Simulation summary

[HSE] RbLiTeCl6(11-20) surface [P312], 6.6 Å thin film: surface energy = 0.17 J/m²
[GGA-PBEsol] Sc2Pt2Ga3Al [Cm], (010) surface, 8.4 Å film: surface energy = 1.71 J/m²
[r2SCAN+SOC] Sc2Cu2Sn(110) surface [Cmmm], 11.8 Å thin film: surface energy = 1.56 J/m²
[r²SCAN] Sc2ZrZn(110) surface [P4/mmm], 9.0 Å thin film: surface energy = 1.33 J/m²
[SCAN] Al2Ge2O7(001) surface [C2/c], 4.6 Å thin film (remark: doubtful: it includes the strain energy of another functional's geometry): surface energy = 1.62 J/m²
[PET-MAD-S 1.6 (machine-learned potential)] Ba2PdPH(010) surface [P21/m], 4.4 Å thin film: surface energy = 0.53 J/m²
[HISS] KPbP(11-20) surface [P63mc], 8.3 Å thin film (remark: doubtful: it includes the strain energy of another functional's geometry): surface energy = 0.47 J/m²
[GGA-PBEsol] MgYPdAu(110) surface [F-43m], 4.8 Å thin film: surface energy = 1.05 J/m²
[GGA-PBEsol] Ti3Co2Cu3(10-10) surface [P-62m], 11.2 Å thin film: surface energy = 2.71 J/m²
[GGA-PBEsol] BaHfSe3 [Cmcm], (001) surface, 5.2 Å film: surface energy = 0.34 J/m²
[r2SCAN+SOC] KTlCdSnTe4(010) surface [I222], 8.4 Å thin film: surface energy = 0.17 J/m²
[r²SCAN] Au2Cu2SnSb(100) surface [I4mm], 8.3 Å thin film: surface energy = 0.80 J/m²
[GGA-PBEsol] CsTiTe2(001) surface [C2/c], 8.8 Å thin film: surface energy = 0.53 J/m²
[HSE] IrCo2Cu2Al5(010) surface [C2/m], 6.0 Å thin film (remark: doubtful: it includes the strain energy of another functional's geometry): surface energy = 1.80 J/m²
[r2SCAN+SOC] SrMgAu2Ga2 [P-3m1], (10-10) surface, 7.7 Å film (remark: doubtful: it includes the strain energy of another functional's geometry): surface energy = 0.97 J/m²
[PET-OMAD-S (machine-learned potential)] Be2Hf(11-20) surface [P6/mmm], 7.5 Å thin film: surface energy = 2.42 J/m²
[PET-OMAD-S (machine-learned potential)] RuPtAl4(11-20) surface [R-3m], 6.2 Å thin film: surface energy = 1.39 J/m²
[EAM (force field)] Fe5Co4Pd(101) surface [P4/m], 10.4 Å thin film: surface energy = 1.99 J/m²
[r²SCAN] RbLiZnO2(110) surface [C2/m], 12.7 Å thin film: surface energy = 0.93 J/m²
[HSE] Ag3Te2(001) surface [P-421m], 10.2 Å thin film (remark: doubtful: it includes the strain energy of another functional's geometry): surface energy = 0.20 J/m²
[r²SCAN] Hf2CN [P4/nmm], (100) surface, 8.0 Å film: surface energy = 3.48 J/m²
[r²SCAN] V2GaC(11-20) surface [P63/mmc], 4.4 Å thin film: surface energy = 2.55 J/m²
[DFT-LDA] CdO (cadmium oxide) [Pm-3n], (111) slab, 5.4 Å thin film (remark: doubtful: it includes the strain energy of another functional's geometry): surface energy = 0.69 J/m² [experiment: CdO (Fm-3m): mean surface energy 0.5 J/m² (rough surface enthalpy from heat of dissolution of powder, heat of solution calorimetry)]
[GGA-PBEsol] IrGe [Pnma], (110) surface, 4.5 Å film: surface energy = 1.86 J/m²
[PBEsol+D3(BJ)] Sr3NBi [P63/mmc], (11-20) surface, 7.2 Å film (remark: doubtful: it includes the strain energy of another functional's geometry): surface energy = 1.01 J/m²
[BEEF-vdW] Cs2InBiI6 [R-3], (10-10) surface, 10.2 Å film (remark: doubtful: it includes the strain energy of another functional's geometry): surface energy = 0.17 J/m²
[GGA-PBEsol] Hf3TaNb2C6(010) surface [C2/m], 14.4 Å thin film: surface energy = 3.61 J/m²
[r²SCAN] Ti6Co7(10-11) surface [R-3m], 4.0 Å thin film (remark: doubtful): surface energy = 2.53 J/m²
[MACE-MPA-0 (machine-learned potential)] Sr2Cu2CoO2S2(100) surface [I4/mmm], 7.6 Å thin film: surface energy = 0.63 J/m²
[HSE] Pt4AgZn5(110) surface [P4/mmm], 8.0 Å thin film (remark: doubtful: it includes the strain energy of another functional's geometry): surface energy = 1.54 J/m²
[MACE-MPA-0 (machine-learned potential)] InSn2(001) surface [I4/mmm], 22.1 Å thin film: surface energy = 0.41 J/m²
[SevenNet-0 (machine-learned potential)] CaRhZn [Pnma], (010) surface, 8.7 Å film: surface energy = 0.96 J/m²